First-principles data

r2SCAN run on Ta2Nb2Si2C3 (P63/mmc) finished: formation enthalpy = -0.51 eV/atom
HSE06+D3 run on triclinic N2H8ThW6S20Br14 (P-1) finished: formation enthalpy = -0.57 eV/atom
r2SCAN run on hexagonal Hf3C2S (P63/mmc) finished: formation enthalpy = -1.36 eV/atom
r2SCAN run on tetragonal CuIn3P2S2 (P-4m2) finished: formation enthalpy = -0.49 eV/atom
r2SCAN+rVV10 run on orthorhombic indium metal (Cmcm) finished: formation enthalpy = 0.01 eV/atom
r2SCAN+rVV10 run on Lu2SnS4 (Pnma) finished: formation enthalpy = -1.75 eV/atom
r2SCAN run on rhombohedral Pd3Se2 (R32) finished: formation enthalpy = -0.30 eV/atom
r2SCAN+U run on trigonal CsCu3Co4Ge2O12 (P321) finished: formation enthalpy = -1.40 eV/atom
r2SCAN run on tetragonal Rh2ZnTe (I4/mmm) finished: formation enthalpy = -0.34 eV/atom
r2SCAN run on tetragonal LiPt2Ge (I4/mcm) finished: formation enthalpy = -0.46 eV/atom
r2SCAN+rVV10 run on PrH2 (Fm-3m), no spin finished: formation enthalpy = -0.74 eV/atom [measured: PrH2 (Fm-3m): formation enthalpy -200 kJ/mol, or -0.691 eV/atom (single crystal, 298 K)]
r2SCAN run on rhombohedral NaPt (R-3m) finished: formation enthalpy = -0.23 eV/atom
r2SCAN run on MnTi7O16 (Pmm2) finished: formation enthalpy = -3.15 eV/atom
r2SCAN+U run on rhombohedral Rb5LiPu6Cl36 (R3) finished: formation enthalpy = -1.79 eV/atom
r2SCAN+rVV10 run on orthorhombic In8AlAs9 (Cmc21) finished: formation enthalpy = -0.38 eV/atom
r2SCAN run on orthorhombic YbWO4 (Pbcn) finished: formation enthalpy = -2.86 eV/atom
r2SCAN run on tetragonal AgCu2PSe4 (I-42m) finished: formation enthalpy = -0.19 eV/atom
r2SCAN0 run on monoclinic Lu6Sc5AlO18 (Cm) finished: formation enthalpy = -3.84 eV/atom
r2SCAN run on cubic tribarium dinitride (Ia-3), spin-restricted finished: formation enthalpy = -0.52 eV/atom [measured: Ba3N2 (phase not stated): formation enthalpy -86.9 kcal/mol (298 K)]
HSE06 run on monoclinic Cu2GaAlO4 (P2/c) finished: formation enthalpy = -1.80 eV/atom
r2SCAN run on monoclinic CuAu5In (P21/m) finished: formation enthalpy = -0.07 eV/atom
r2SCAN run on orthorhombic BaPdS (Cmcm) finished: formation enthalpy = -1.44 eV/atom
r2SCAN run on trigonal Ba2IrPd (P-3m1) finished: formation enthalpy = -0.33 eV/atom
r2SCAN+U run on triclinic Na4Mn11O24 (P1) finished: formation enthalpy = -1.86 eV/atom